DFT results

r²SCAN+rVV10 gives the reaction Ti-O + H2O → Ti-OH + H-O of one molecule with one Ti-O bond in amorphous SrTiO3 (at one 1.83 Å bond picked as typical, with the attacked Ti bonded to 5 O, and the leaving O to 2 Ti and 2 Sr at angles of 90°, 94° and 129° to the bond, at the transition state) (remark: a learned potential made the glass; other bonds change too; the attacked bond doesn't fully break) an imaginary frequency (rest of the glass fixed) of 241 1/cm, a r(Ti_attacked–O_leaving) of 2.01 Å, a d(Ti–O) between the attacked atom and the O from the molecule of 2.33 Å, an O(molecule)–H(transferred) distance of 1.10 Å and a distance between the leaving-group oxygen and the transferring hydrogen of 1.35 Å.

r²SCAN+rVV10 predicts that the reaction Si-H + H2S → Si-SH + H2 of one molecule with one Si-H bond in hydrogenated amorphous silicon carbon nitride (SiCN:H) with 39 at.% H (model composition Si36N22C28H54) (at one 1.49 Å bond picked for a low transition state, with the attacked Si bonded to 1 H, 2 N and 1 C, and the leaving H to 1 Si, at the transition state) (remark: the glass is a bond-switching model; other bonds change too) has an imaginary frequency (rest of the glass fixed) of 83 1/cm, a r(Si_attacked–H_leaving) of 2.58 Å, a d(Si–S) between the attacked atom and the S from the molecule of 3.22 Å, a S(molecule)–H(transferred) distance of 2.49 Å and a distance between the leaving H and the transferred H of 0.75 Å.

r²SCAN+rVV10 predicts that the reaction Si-O + NH3 → Si-NH2 + H-O of one molecule with one Si-O bond in amorphous SiO_x (x = 1.75) in a supercell of composition Si40O70 (at one 1.63 Å bond picked as typical, with the attacked Si bonded to 3 O and 1 Si, and the leaving O to 2 Si at an angle of 147° to the bond, at the transition state) (remark: the glass is a bond-switching model; the attacked bond doesn't fully break) has an imaginary frequency (rest of the glass fixed) of 592 1/cm, a r(Si_attacked–O_leaving) of 2.18 Å, a d(Si–N) between the attacked atom and the N from the molecule of 1.82 Å, a N(molecule)–H(transferred) distance of 1.36 Å and a distance between the leaving-group oxygen and the transferring hydrogen of 1.13 Å.

r²SCAN+rVV10 predicts that the reaction Si-H + H2O → Si-OH + H2 of one molecule with one Si-H bond in hydrogenated amorphous silicon nitride (SiN:H) with 20% H (modelled as Si44N62H26) (at one 1.49 Å bond picked for a low transition state, with the attacked Si bonded to 1 H and 3 N, and the leaving H to 1 Si, at the transition state) (remark: the glass is a bond-switching model) has an imaginary frequency (rest of the glass fixed) of 1008 1/cm, a r(Si_attacked–H_leaving) of 1.72 Å, a d(Si–O) between the attacked atom and the O from the molecule of 1.85 Å, an O(molecule)–H(transferred) distance of 1.12 Å and a distance between the leaving H and the transferred H of 1.17 Å.

r²SCAN+rVV10 predicts that the reaction Ge-O + HF → Ge-F + H-O of one molecule with one Ge-O bond in vitreous GeO2 (at one 1.77 Å bond picked for a low product, with the attacked Ge bonded to 4 O, and the leaving O to 2 Ge at an angle of 114° to the bond, at the transition state) (remark: a learned potential made the glass) has an imaginary frequency (rest of the glass fixed) of 395 1/cm, a r(Ge_attacked–O_leaving) of 1.90 Å, a d(Ge–F) between the attacked atom and the F from the molecule of 2.08 Å, a F(molecule)–H(transferred) distance of 1.10 Å and a distance between the leaving-group oxygen and the transferring hydrogen of 1.29 Å.

r²SCAN+rVV10 gives the reaction P-O + H2O → P-OH + H-O of one molecule with one P-O bond in phosphosilicate glass with one P to eight Si (modelled as Si32P4O74) (at one 1.59 Å bond picked as typical, with the attacked P bonded to 4 O, and the leaving O to 2 P at an angle of 133° to the bond, at the transition state) (remark: the glass is a bond-switching model; the highest of 2 saddles; the H passes by way of another atom; a higher saddle may lie on the way) an imaginary frequency (rest of the glass fixed) of 869 1/cm, a r(P_attacked–O_leaving) of 2.58 Å, a d(P–O) between the attacked atom and the O from the molecule of 1.56 Å, an O(molecule)–H(transferred) distance of 2.44 Å and a distance between the leaving-group oxygen and the transferring hydrogen of 1.35 Å.

r²SCAN+rVV10 gives the reaction As-As + H2O → As-OH + H-As of one molecule with one As-As bond in amorphous As2Se3 (at one 2.57 Å bond picked as typical, with the attacked As bonded to 2 Se and 1 As, and the leaving As to 2 Se and 1 As at angles of 96° and 97° to the bond, at the transition state) (remark: a learned potential made the glass; the highest of 2 saddles; a higher saddle may lie on the way) an imaginary frequency (rest of the glass fixed) of 102 1/cm, an As(attacked)–As(leaving) distance of 2.55 Å, a d(As–O) between the attacked atom and the O from the molecule of 2.23 Å, an O(molecule)–H(transferred) distance of 2.67 Å and a distance between the leaving-group arsenic and the transferring hydrogen of 1.54 Å.

r²SCAN+rVV10 gives the reaction Si-CH3 + H2O → Si-OH + CH4 of one molecule with one Si-CH3 bond in organosilicate glass (SiCOH) with one methyl group to three Si (modelled as Si30C10O55H30) (at one 1.83 Å bond picked as typical, with the attacked Si bonded to O at 1.61, O at 1.63, O at 1.65 and C at 1.83 Å, and the leaving C to 3 H and 1 Si at angles of 110°, 111° and 112° to the bond, at the transition state) (remark: the glass is a bond-switching model) an imaginary frequency (rest of the glass fixed) of 981 1/cm, a r(Si_attacked–C_leaving) of 2.13 Å, a d(Si–O) between the attacked atom and the O from the molecule of 1.85 Å, an O(molecule)–H(transferred) distance of 1.29 Å and a distance between the leaving-group carbon and the transferring hydrogen of 1.31 Å.

r²SCAN+rVV10 gives the reaction Si-O + HF → Si-F + H-O of one molecule with one Si-O bond in vitreous SiO2 (at one 1.65 Å bond picked for a low product, with the attacked Si bonded to 4 O, and the leaving O to 2 Si at an angle of 157° to the bond, at the transition state) (remark: a learned potential made the glass) an imaginary frequency (rest of the glass fixed) of 356 1/cm, a r(Si_attacked–O_leaving) of 1.84 Å, a d(Si–F) between the attacked atom and the F from the molecule of 1.99 Å, a F(molecule)–H(transferred) distance of 1.09 Å and a distance between the leaving-group oxygen and the transferring hydrogen of 1.28 Å.

r²SCAN+rVV10 predicts that the reaction Si-O + HF → Si-F + H-O of one molecule with one Si-O bond in SiCO glass without hydrogen (carbon content 9 at.%, represented by Si42C10O64) (transition state of the reaction at one 1.67 Å bond chosen for a low-energy saddle point, where the Si under attack has 4 O neighbours and the leaving O has 2 Si, its other bond lying at 133° to this one) (remark: the glass is a bond-switching model) has an imaginary frequency (rest of the glass fixed) of 331 1/cm, a r(Si_attacked–O_leaving) of 1.83 Å, a d(Si–F) between the attacked atom and the F from the molecule of 1.98 Å, a F(molecule)–H(transferred) distance of 1.07 Å and a distance between the leaving-group oxygen and the transferring hydrogen of 1.31 Å.

r²SCAN+rVV10 gives the reaction Si-H + H2O → Si-OH + H2 of one molecule with one Si-H bond in hydrogenated amorphous silicon, with 10% H (modelled as H12Si108) (at one 1.5 Å bond picked for a low product, with the attacked Si bonded to 1 H and 3 Si, and the leaving H to 1 Si, at the transition state) (remark: a learned potential made the glass) an imaginary frequency (rest of the glass fixed) of 1289 1/cm, a r(Si_attacked–H_leaving) of 1.75 Å, a d(Si–O) between the attacked atom and the O from the molecule of 1.85 Å, an O(molecule)–H(transferred) distance of 1.15 Å and a distance between the leaving H and the transferred H of 1.13 Å.

r²SCAN+rVV10 gives the reaction Si-H + H2O → Si-OH + H2 of one molecule with one Si-H bond in hydrogenated amorphous silicon carbonitride (SiCN:H) with 21% H (modelled as Si46N32C26H28) (at one 1.49 Å bond picked as typical, with the attacked Si bonded to 1 H, 1 N and 2 C, and the leaving H to 1 Si, at the transition state) (remark: the glass is a bond-switching model) an imaginary frequency (rest of the glass fixed) of 1026 1/cm, a r(Si_attacked–H_leaving) of 1.80 Å, a d(Si–O) between the attacked atom and the O from the molecule of 1.88 Å, an O(molecule)–H(transferred) distance of 1.12 Å and a distance between the leaving H and the transferred H of 1.15 Å.

r²SCAN+rVV10 gives the reaction Si-C + H2 → Si-H + H-C of one molecule with one Si-C bond in amorphous SiOCN with 11% H (modelled as Si40O40N18C10H14) (at one 1.99 Å bond picked for a low transition state, with the attacked Si bonded to 2 O, 1 N and 1 C, and the leaving C to 4 Si at angles of 101°, 109° and 119° to the bond, at the transition state) (remark: the glass is a bond-switching model; other bonds change too) an imaginary frequency (rest of the glass fixed) of 514 1/cm, a r(Si_attacked–C_leaving) of 2.75 Å, a d(Si–H) between the attacked atom and the attacking atom from the molecule of 1.74 Å, a distance of the transferred hydrogen from the incoming molecule's attacking hydrogen of 0.83 Å and a distance between the leaving-group carbon and the transferring hydrogen of 1.85 Å.

r²SCAN+rVV10 predicts that the reaction Si-CH3 + NH3 → Si-NH2 + CH4 of one molecule with one Si-CH3 bond in organosilicate glass (SiCOH) with two methyl groups to three Si (modelled as Si27C18O45H54) (at one 1.83 Å bond picked for a low transition state, with the attacked Si bonded to 3 O and 1 C, and the leaving C to 3 H and 1 Si at angles of 110°, 110° and 113° to the bond, at the transition state) (remark: the glass is a bond-switching model) has an imaginary frequency (rest of the glass fixed) of 1215 1/cm, a r(Si_attacked–C_leaving) of 2.36 Å, a d(Si–N) between the attacked atom and the N from the molecule of 1.83 Å, a N(molecule)–H(transferred) distance of 1.19 Å and a distance between the leaving-group carbon and the transferring hydrogen of 1.55 Å.

r²SCAN+rVV10 predicts that the reaction Si-C + H2 → Si-H + H-C of one molecule with one Si-C bond in hydrogenated amorphous silicon carbide (SiC:H) with 42% H (modelled as Si40C44H60) (at one 1.88 Å bond picked as typical, with the attacked Si bonded to 4 C, and the leaving C to 2 H and 2 Si at angles of 107°, 108° and 111° to the bond, at the transition state) (remark: the glass is a bond-switching model; other bonds change too) has an imaginary frequency (rest of the glass fixed) of 960 1/cm, a r(Si_attacked–C_leaving) of 2.22 Å, a d(Si–H) between the attacked atom and the attacking atom from the molecule of 1.73 Å, a distance of the transferred hydrogen from the incoming molecule's attacking hydrogen of 1.18 Å and a distance between the leaving-group carbon and the transferring hydrogen of 1.28 Å.

r²SCAN+rVV10 predicts that the reaction Si-N + NH3 → Si-NH2 + H-N of one molecule with one Si-N bond in vitreous Si3N4 (at one 1.65 Å bond picked for a low transition state and for a low product, with the attacked Si bonded to 4 N, and the leaving N to 3 Si at angles of 118° and 132° to the bond, at the transition state) (remark: a learned potential made the glass; the attacked bond doesn't fully break) has an imaginary frequency (rest of the glass fixed) of 1416 1/cm, a r(Si_attacked–N_leaving) of 1.76 Å, a d(Si–N) between the attacked atom and the N from the molecule of 1.84 Å, a N(molecule)–H(transferred) distance of 1.31 Å and a distance between the leaving-group nitrogen and the transferring hydrogen of 1.26 Å.

r²SCAN+rVV10 gives the reaction Si-F + H2 → Si-H + HF of one molecule with one Si-F bond in fluorosilicate glass (SiOF) with 7% F (modelled as Si36F8O68) (at one 1.59 Å bond picked for a low transition state, with the attacked Si bonded to F at 1.59, O at 1.61, O at 1.61 and O at 1.61 Å, and the leaving F to 1 Si, at the transition state) (remark: the glass is a bond-switching model) an imaginary frequency (rest of the glass fixed) of 805 1/cm, a r(Si_attacked–F_leaving) of 2.01 Å, a d(Si–H) between the attacked atom and the attacking atom from the molecule of 1.66 Å, a distance of the transferred hydrogen from the incoming molecule's attacking hydrogen of 0.95 Å and a distance between the leaving-group fluorine and the transferring hydrogen of 1.23 Å.

r²SCAN+rVV10 predicts that the reaction Si-O + HCl → Si-Cl + H-O of one molecule with one Si-O bond in amorphous SiO2 containing one OH for every six silicon atoms (simulated as Si36O75H6) (at one 1.61 Å bond picked for a low product, with the attacked Si bonded to 4 O, and the leaving O to 2 Si at an angle of 141° to the bond, at the transition state) (remark: the glass is a bond-switching model) has an imaginary frequency (rest of the glass fixed) of 57 1/cm, a r(Si_attacked–O_leaving) of 1.80 Å, a d(Si–Cl) between the attacked atom and the Cl from the molecule of 2.52 Å, a Cl(molecule)–H(transferred) distance of 1.79 Å and a distance between the leaving-group oxygen and the transferring hydrogen of 1.06 Å.

r²SCAN+rVV10 predicts that the reaction Si-C + H2 → Si-H + H-C of one molecule with one Si-C bond in Si32C16O48H32 supercell representing OSG (SiCOH) with one CH2 bridge per three oxygen bridges (transition state for one representative 1.87 Å Si–C bond, attacked Si coordinated by 1 O and 3 C, leaving C by 2 H and 2 Si at 109°, 110° and 116° to that bond) (remark: the glass is a bond-switching model; other bonds change too) has an imaginary frequency (rest of the glass fixed) of 699 1/cm, a r(Si_attacked–C_leaving) of 2.26 Å, a d(Si–H) between the attacked atom and the attacking atom from the molecule of 1.69 Å, a distance of the transferred hydrogen from the incoming molecule's attacking hydrogen of 1.17 Å and a distance between the leaving-group carbon and the transferring hydrogen of 1.26 Å.

r²SCAN+rVV10 gives the reaction Hf-N + NH3 → Hf-NH2 + H-N of one molecule with one Hf-N bond in vitreous Hf2Si2O5N2 (at one 2 Å bond picked as typical, with the attacked Hf bonded to 5 O and 1 N, and the leaving N to 2 Si and 1 Hf at angles of 100° and 139° to the bond, at the transition state) (remark: a learned potential made the glass; other bonds change too; the attacked bond doesn't fully break; a higher saddle may lie on the way) an imaginary frequency (rest of the glass fixed) of 507 1/cm, a r(Hf_attacked–N_leaving) of 2.14 Å, a d(Hf–N) between the attacked atom and the N from the molecule of 2.35 Å, a N(molecule)–H(transferred) distance of 1.30 Å and a distance between the leaving-group nitrogen and the transferring hydrogen of 1.23 Å.

r²SCAN+rVV10 gives the reaction Si-O + HF → Si-F + H-O of one molecule with one Si-O bond in vitreous MgSiO3 (at one 1.61 Å bond picked as typical, with the attacked Si bonded to 4 O, and the leaving O to 2 Si and 1 Mg at angles of 126° and 130° to the bond, at the transition state) (remark: a learned potential made the glass; other bonds change too; the attacked bond doesn't fully break; a higher saddle may lie on the way) an imaginary frequency (rest of the glass fixed) of 37 1/cm, a r(Si_attacked–O_leaving) of 1.64 Å, a d(Si–F) between the attacked atom and the F from the molecule of 2.28 Å, a F(molecule)–H(transferred) distance of 1.99 Å and a distance between the leaving-group oxygen and the transferring hydrogen of 0.98 Å.

r²SCAN+rVV10 predicts that the reaction P=O + H2O → P(OH)-OH of one molecule with one P=O bond in B/P co-doped amorphous silica (3 B and 2 P per 14 Si, Si28B6P4O75 supercell) (at one 1.45 Å bond picked as typical, with the attacked P bonded to O at 1.45, O at 1.57, O at 1.57 and O at 1.58 Å, and the double bond's O to P at 1.45 Å, the 1st of 2 such, at the transition state) (remark: the glass is a bond-switching model) has an imaginary frequency (rest of the glass fixed) of 1142 1/cm, a distance from the attacked P to the double bond's O of 1.54 Å, a d(P–O) between the attacked atom and the O from the molecule of 1.95 Å, an O(molecule)–H(transferred) distance of 1.20 Å and a distance from the double bond's O to the transferred H of 1.23 Å.

r²SCAN+rVV10 predicts that the reaction Si-O + H2O → Si-OH + H-O of one molecule with one Si-O bond in amorphous ZrSiO4 (at one 1.64 Å bond picked as typical, with the attacked Si bonded to 4 O, and the leaving O to 1 Si and 2 Zr at angles of 113° and 132° to the bond, at the transition state) (remark: a learned potential made the glass; other bonds change too; the highest of 3 saddles; the H passes by way of another atom; a higher saddle may lie on the way) has an imaginary frequency (rest of the glass fixed) of 348 1/cm, a r(Si_attacked–O_leaving) of 1.71 Å, a d(Si–O) between the attacked atom and the O from the molecule of 2.76 Å, an O(molecule)–H(transferred) distance of 1.56 Å and a distance between the leaving-group oxygen and the transferring hydrogen of 1.09 Å.

r²SCAN+rVV10 gives the reaction Al-O + NH3 → Al-NH2 + H-O of one molecule with one Al-O bond in vitreous Zr2Al2O7 (at one 1.96 Å bond picked as typical, with the attacked Al bonded to 5 O, and the leaving O to 1 Al and 2 Zr at angles of 102° and 139° to the bond, at the transition state) (remark: a learned potential made the glass; other bonds change too; the attacked bond doesn't fully break) an imaginary frequency (rest of the glass fixed) of 643 1/cm, a r(Al_attacked–O_leaving) of 2.82 Å, a d(Al–N) between the attacked atom and the N from the molecule of 1.93 Å, a N(molecule)–H(transferred) distance of 2.15 Å and a distance between the leaving-group oxygen and the transferring hydrogen of 0.97 Å.

r²SCAN+rVV10 predicts that the reaction Si-N + NH3 → Si-NH2 + H-N of one molecule with one Si-N bond in non-crystalline SiBCN with 8 atom % H (represented by Si28B24N54C8H10) (at one 1.84 Å bond picked for a low transition state and for a low product, with the attacked Si bonded to 4 N, and the leaving N to 3 Si at angles of 108° and 129° to the bond, at the transition state) (remark: the glass is a bond-switching model) has an imaginary frequency (rest of the glass fixed) of 222 1/cm, a r(Si_attacked–N_leaving) of 2.88 Å, a d(Si–N) between the attacked atom and the N from the molecule of 1.91 Å, a N(molecule)–H(transferred) distance of 1.04 Å and a distance between the leaving-group nitrogen and the transferring hydrogen of 2.01 Å.

r²SCAN+rVV10 predicts that the reaction Si-N + H2 → Si-H + H-N of one molecule with one Si-N bond in amorphous silicon nitride with excess silicon and 13 at.% incorporated H (SiN:H, simulated as Si52N56H16) (transition state for attack at the Si of one SiN4 unit, on a typical 1.71 Å bond whose leaving N is shared by 3 Si at 105° and 117° to it) (remark: the glass is a bond-switching model; other bonds change too; the attacked bond doesn't fully break) has an imaginary frequency (rest of the glass fixed) of 1421 1/cm, a r(Si_attacked–N_leaving) of 1.81 Å, a d(Si–H) between the attacked atom and the attacking atom from the molecule of 1.67 Å, a distance of the transferred hydrogen from the incoming molecule's attacking hydrogen of 1.13 Å and a distance between the leaving-group nitrogen and the transferring hydrogen of 1.27 Å.

r²SCAN+rVV10 predicts that the reaction Al-O + NH3 → Al-NH2 + H-O of one molecule with one Al-O bond in amorphous Al2O3 (at one 1.88 Å bond picked for a low transition state, with the attacked Al bonded to 5 O, and the leaving O to 3 Al at angles of 94° and 131° to the bond, at the transition state) (remark: a learned potential made the glass; other bonds change too; the attacked bond doesn't fully break) has an imaginary frequency (rest of the glass fixed) of 385 1/cm, a r(Al_attacked–O_leaving) of 2.28 Å, a d(Al–N) between the attacked atom and the N from the molecule of 2.00 Å, a N(molecule)–H(transferred) distance of 1.53 Å and a distance between the leaving-group oxygen and the transferring hydrogen of 1.10 Å.

r²SCAN+rVV10 gives the reaction Ta-O + H2 → Ta-H + H-O of one molecule with one Ta-O bond in vitreous Ta2O5 (transition state for attack on a representative 2.02 Å Ta–O bond, attacked Ta coordinated by 6 O, leaving O by 2 Ta at 167° to that bond) (remark: a learned potential made the glass; reducing the cations instead may be far more favourable; the attacked bond doesn't fully break; a higher saddle may lie on the way) an imaginary frequency (rest of the glass fixed) of 337 1/cm, a r(Ta_attacked–O_leaving) of 2.29 Å, a d(Ta–H) between the attacked atom and the attacking atom from the molecule of 1.80 Å, a distance of the transferred hydrogen from the incoming molecule's attacking hydrogen of 1.58 Å and a distance between the leaving-group oxygen and the transferring hydrogen of 0.99 Å.

r²SCAN+rVV10 predicts that the reaction Ti-O + NH3 → Ti-NH2 + H-O of one molecule with one Ti-O bond in vitreous TiO2 (transition state for attack at the Ti of one TiO6 unit, on a typical 1.92 Å bond whose leaving O is shared by 3 Ti at 97° and 155° to it) (remark: a learned potential made the glass; other bonds change too; the attacked bond doesn't fully break) has an imaginary frequency (rest of the glass fixed) of 586 1/cm, a r(Ti_attacked–O_leaving) of 1.93 Å, a d(Ti–N) between the attacked atom and the N from the molecule of 2.28 Å, a N(molecule)–H(transferred) distance of 1.27 Å and a distance between the leaving-group oxygen and the transferring hydrogen of 1.15 Å.